1. tetragonal Cu₂GaHf₂ (P4/mbm), neutral Cu-site vacancy, 30-atom cell, from the pure elements: BEEF-vdW (remark: doubtful: it includes the strain energy of another functional's geometry) formation energy E_f 1.02 eV
2. KLuW2O8 (C2/c), neutral Lu vacancy, 48-atom cell, from the pure elements: WC (remark: doubtful: it includes the strain energy of another functional's geometry) formation energy E_f 14.75 eV
3. Sc2GeSe4 (R3m), neutral Se vacancy (site 1 of 4), 28-atom cell, from the pure elements: MACE-MPA-0 (machine-learned potential) (remark: doubtful: it includes the strain energy of another functional's geometry) formation energy E_f 1.83 eV
4. Sr7In3O2 (P2/m), neutral Sr vacancy (site 4 of 4), 24-atom cell, from the pure elements: PET-OMAD-S (machine-learned potential) formation energy E_f 1.18 eV
5. tetragonal Co₂NiTe₄ (I4₁/amd), neutral Ni-site vacancy, 28-atom cell, from the pure elements: hybrid DFT (HSE06) (remark: doubtful: it includes the strain energy of another functional's geometry) formation energy E_f 0.48 eV
6. monoclinic Cu₅Na₈O₁₀ (Cm), neutral Cu-site vacancy (site 2 of 3), 46-atom cell, from the pure elements: PET-OMat-S (machine-learned potential) formation energy E_f 0.39 eV
7. orthorhombic Ni₅V (Cmmm), neutral vanadium-site vacancy, 36-atom cell, Ni-rich: MACE-MPA-0 (machine-learned potential) formation energy E_f 1.65 eV
8. rhombohedral FH₄Na₅ (R3̄m), neutral Na self-interstitial, 30-atom cell, from the pure elements: r²SCAN+D4 formation energy E_f 3.47 eV
9. rhombohedral BMg₂Ni₃ (R3̄m), neutral B antisite on the Ni site, 24-atom cell, from the pure elements: DFT (LDA) (remark: doubtful: it includes the strain energy of another functional's geometry) formation energy E_f 1.20 eV
10. trigonal ordered Mg₀.₅Cd₀.₅S (P3m1), neutral Mg antisite on the Cd site (site 1 of 2), 32-atom cell, from the pure elements: r²SCAN+D4 (remark: doubtful: it includes the strain energy of another functional's geometry) formation energy E_f -1.77 eV
11. hexagonal KLuO₂ (P6₃/mmc), neutral Lu-site vacancy, 32-atom cell, from the pure elements: SCAN+rVV10 (remark: doubtful: it includes the strain energy of another functional's geometry) formation energy E_f 13.21 eV
12. triclinic BiP₂Te₃Y₆ (P1̄), neutral H interstitial, 36-atom cell, from the pure elements: DFT (r2SCAN) formation energy E_f 0.07 eV
13. hexagonal AlCdLa₃S₇ (P6₃), neutral Li interstitial, 24-atom cell, from the pure elements: r²SCAN+SOC (remark: doubtful: it includes the strain energy of another functional's geometry) formation energy E_f 0.24 eV
14. Hf4SSe3Te4 (Pm), neutral Hf vacancy (site 2 of 4), 24-atom cell, from the pure elements: rVV10 (remark: doubtful: the cell, or its vacuum, may be too small for this result) formation energy E_f 4.32 eV
15. tetragonal CaIn₇Ir₂ (I4/mmm), neutral Ir-site vacancy, 30-atom cell, from the pure elements: DFT (PBEsol) formation energy E_f 0.55 eV
16. Cd2Zn2S3Se (P3m1), neutral Cd-on-Zn antisite (next to 4 S), 32-atom cell, from the pure elements: DFT (r2SCAN) formation energy E_f 0.21 eV
17. FeCo4Ga3 (R-3m), neutral Fe vacancy, 32-atom cell, from the pure elements: PET-OMat-S (machine-learned potential) formation energy E_f 1.75 eV
18. Pt5SnP (P4/mmm), neutral Pt vacancy (12-fold site), 28-atom cell, from the pure elements: r²SCAN+SOC (remark: doubtful: it includes the strain energy of another functional's geometry) formation energy E_f -0.04 eV
19. monoclinic N₆NbTi₄Zr (P2/m), neutral Ti-site vacancy (site 1 of 2), 24-atom cell, from the pure elements: DFT (PBEsol) (remark: doubtful) formation energy E_f 3.13 eV
20. tetragonal Pd₄RuTi₃ (P4/mmm), neutral Ti antisite on the Ru site, 32-atom cell, from the pure elements: MACE-MPA-0 (machine-learned potential) formation energy E_f 1.02 eV
21. cubic Al₃IrTi (Pm3̄m), neutral H interstitial, 30-atom cell, from the pure elements: DFT (LDA) (remark: doubtful: it includes the strain energy of another functional's geometry) formation energy E_f 0.56 eV
22. trigonal Cs₂SnCl₆ (cesium chlorostannate) (P3̄m1), neutral Cl-site vacancy, 27-atom cell, from the pure elements: PET-OMat-S (machine-learned potential) formation energy E_f 2.10 eV
23. hexagonal ordered MoS₀.₅Te₁.₅ (P6̄m2), neutral S antisite on the Mo site (site 2 of 3), 36-atom cell, from the pure elements: MACE-MPA-0 (machine-learned potential) (remark: doubtful: it includes the strain energy of another functional's geometry) formation energy E_f 3.87 eV
24. tetragonal Sb₂SrZn (P4/nmm), neutral Sb antisite on the Zn site, 32-atom cell, from the pure elements: DFT (PBEsol) formation energy E_f 1.99 eV
25. Y2Ir3Ga (R-3m), neutral Y vacancy, 24-atom cell, from the pure elements: DFT (r2SCAN) formation energy E_f 2.85 eV
26. Zr6MnSn2 (P-62m), neutral Zr-on-Sn antisite, 27-atom cell, from the pure elements: OFR2 (remark: doubtful: it includes the strain energy of another functional's geometry) formation energy E_f 1.83 eV
27. trigonal S₃TeVW (P3m1), neutral S antisite on the Te site (next to 3 W), 36-atom cell, from the pure elements: r²SCAN+D3(BJ) (remark: doubtful: it includes the strain energy of another functional's geometry) formation energy E_f -1.63 eV
28. Be2ZnTe3 (Cc), neutral Be-on-Zn antisite, 36-atom cell, from the pure elements: DFT (PBEsol) formation energy E_f 0.14 eV
29. Hf2Ta3Mo3C8 (P1), neutral Ta-on-Hf antisite (site 1 of 2), 32-atom cell, from the pure elements: r²SCAN+SOC (remark: doubtful: it includes the strain energy of another functional's geometry) formation energy E_f 0.76 eV
30. hexagonal CaN₄Zr₃ (P6₃/mmc), neutral Ca-site vacancy, 48-atom cell, from the pure elements: PET-OMat-S (machine-learned potential) formation energy E_f 2.41 eV
31. monoclinic AsIn₆N₅ (Cm), neutral In-site vacancy (site 3 of 4), 36-atom cell, from the pure elements: DFT (r2SCAN) (remark: doubtful: a label or description may not fit the structure that was computed) formation energy E_f 2.30 eV
32. hexagonal GeN₂Zr₃ (P6₃/mmc), neutral N antisite on the Ge site, 36-atom cell, from the pure elements: hybrid DFT (HSE06) (remark: doubtful: it includes the strain energy of another functional's geometry) formation energy E_f 1.53 eV